Calculations on a neutral Mg vacancy in Ba2Mg (I4/mcm) (24-atom cell) with PBEsol yield a density of states within about 0.4 eV of the Fermi level of 1.548 states/eV per atom.
With LDA, we obtain for a neutral Ag-on-Mg antisite in MgAgSb (I-4m2) (under +1.2% of biaxial strain in the (001) plane, 24-atom cell) a density of states within about 0.4 eV of the Fermi level of 0.196 states/eV per atom.
Calculations on vanadium substituting for titanium in anti-CdI2-type Ti2O (P-3m1, no. 164) (dopant: V, 25%) with LAK yield a density of states within about 0.4 eV of the Fermi level of 0.568 states/eV per atom.
With PBEsol, we obtain for TbYGa4 (P6/mmm, no. 191) (remark: doubtful) a density of states within about 0.4 eV of the Fermi level of 1.282 states/eV per atom and a spin polarisation near the Fermi level of -64.75 %.
With revPBE, we obtain for tin substituting for niobium (Sn_Nb) in TiNbCo4 (F-43m, no. 216) (1 out of 4) a density of states within about 0.4 eV of the Fermi level of 1.393 states/eV per atom, a spin polarisation near the Fermi level of -19.92 % and a largest spin moment on one atom of 0.515 μB.
With PBE, we obtain for zinc substituting for silicon (Zn_Si) in Y2AlSi2 (C2/m, no. 12) (1 out of 14) a density of states within about 0.4 eV of the Fermi level of 0.495 states/eV per atom.
With vdW-DF-cx, we obtain for boron substituting for carbon (B_C) in Si2CGe (P3m1, no. 156) (1 out of 9) a density of states within about 0.4 eV of the Fermi level of 0.172 states/eV per atom.
Calculations on a neutral zirconium-site vacancy (V_Zr) in ZrTaC2 (R-3m, no. 166) (28 atoms per supercell) with PBE yield a density of states within about 0.4 eV of the Fermi level of 0.224 states/eV per atom.
Calculations on neutral interstitial nitrogen (N_i) in NbW2CN2 (C2, no. 5) (24 atoms per supercell) with r²SCAN+D3(BJ)-ATM+SOC yield a density of states within about 0.4 eV of the Fermi level of 0.258 states/eV per atom.
With PBEsol, we obtain for a neutral Y vacancy in rock-salt YBi (Fm-3m) (32-atom cell) a density of states within about 0.4 eV of the Fermi level of 0.295 states/eV per atom.
With PBEsol, we obtain for cadmium substituting for aluminum (Cd_Al) (next to 6 Al, 2 Ir and 6 Pt) in IrPt2NiAl4 (Pmm2, no. 25) (dopant: Cd, 12.5%) a density of states within about 0.4 eV of the Fermi level of 0.356 states/eV per atom.
With LDA, we obtain for indium substituting for tin (In_Sn) (site 2 of 2) in TiSn2NbS8 (P3m1, no. 156) (1 out of 6) a density of states within about 0.4 eV of the Fermi level of 0.352 states/eV per atom.